{"formula": "oxygen vacancy (V_O) in low-density amorphous InGaZnO4 (ρ = 4.75 g/cm³)", "case": "sample mean", "xc": "DD-PBE0 + transition-state theory with r²SCAN prefactors", "remark": "a learned potential made the glass; not checked against measurements", "log₁₀(D / cm² s⁻¹) at 100 °C for EF = E_CBM, including trapping at q = 0": -45.1, "log₁₀(D / cm² s⁻¹) at 200 °C for EF = E_CBM, including trapping at q = 0": -35.8, "log₁₀(D / cm² s⁻¹) at 300 °C for EF = E_CBM, including trapping at q = 0": -29.7, "log₁₀(D / cm² s⁻¹) at 400 °C for EF = E_CBM, including trapping at q = 0": -25.4}
{"formula": "silyl-transfer reaction RhCl(CO)2 + Si2Cl6 → Rh(SiCl3)(CO)2 + SiCl4 in the gas phase", "xc": "PW6B95-D3(BJ)//ωB97X-D3(BJ)", "remark": "not checked against measurements", "heat of reaction ΔH at 298 K [kJ mol⁻¹]": -81.3}
{"formula": "α-cristobalite SiO2(101) surface with 4.9 single silanol groups per nm²", "case": "O atom (in Cl2HHfO2; bonded to H, O and Hf) of the adsorbed product of the step O-HfCl3* + H2O2 → O-HfCl2(OOH)* + HCl (earlier: HfCl4 binds at O-H and loses Cl as HCl), adsorbate coverage of 0.61 per nm²", "xc": "r²SCAN ΔSCF on r²SCAN+rVV10 geometries", "remark": "not checked against measurements; the product may have lower forms; less sure, as electrons probably drifted into a level that the hole pulls down", "O 1s core-level shift (CLS) referenced to the O with H and O as bonded neighbors in isolated gas-phase H2O2 [eV]": 0.03, "final-state (screening) part of the O 1s shift (relative to O bonded to H and O in gaseous H2O2) [eV]": -1.90}
{"formula": "gaseous SnBrI2⁺", "case": "singlet, cation of: bromodiiodotin", "xc": "ωB97X-D3(BJ)", "zero-point vibrational energy [eV]": 0.063}
{"formula": "gas-phase reaction Rh(EtCp)(chd) + H2 → RhH(chd) + EtCpH", "case": "chd: 1,3-cyclohexadiene", "xc": "CCSD(T)//PBE0-D3(BJ)", "remark": "not checked against measurements", "heat of reaction at 298 K (ΔH, negative if exothermic) [kJ mol⁻¹]": 259.3}
{"formula": "NiCl2 (bulk)", "sg": "R-3m", "case": "etch reaction NiCl2(s) + iPrOH(g) → NiCl(OiPr)(g) + HCl(g)", "xc": "RPBE//r²SCAN+rVV10", "remark": "only r2SCAN+rVV10 has a lab check's verdict", "overall reaction energy per atom removed [eV]": 1.40}
{"formula": "intermediate of the gas-phase ligand exchange Pt(CH3)2(cod) + AlH3 → PtH(CH3)(cod) + AlH2(CH3)", "case": "singlet, with both the old and the new bonds; cod: 1,5-cyclooctadiene", "xc": "ωB97X-D3(BJ)", "length of the Pt–C bond that is cleaved in the reaction [Å]": 2.45, "Mayer bond order of the reaction's scissile Pt–C bond": 0.38, "length of the Al–H bond that is cleaved in the reaction [Å]": 1.80, "Mayer bond order of the reaction's scissile Al–H bond": 0.42, "Pt–H distance (bond formed in the reaction) [Å]": 1.72, "Mayer bond order of the new Pt–H bond made by the reaction": 0.46}
{"formula": "(10-10) surface of fluorinated wurtzite-type ZnO, 11.9 F atoms/nm²", "case": "ligand transfer F* + Si(CH3)3(NMe2) → NMe2* + SiF(CH3)3, which hands NMe2 to a top Zn atom (originally bonded to 4 F and 1 O), simulation cell with a 1.34 nm² cross-section parallel to the surface", "xc": "r²SCAN+rVV10", "remark": "this method missed its lab check on barriers; a higher saddle may lie on the way; a spin crossing wasn't calculated; its electronic state is in doubt; the barrier may be largely the molecule's release from another site; the path was followed in a higher electronic state; the surface is metastable, as it has a lower form", "reverse barrier from the adsorbed products [eV]": 0.52}